Computed values

## gas-phase unimolecular decomposition of the SiHFCl2 cation to SiHFCl + Cl⁺
ωB97M-V//ωB97X-D3(BJ) results
remark: not checked against measurements
D(0 K): 6.38 eV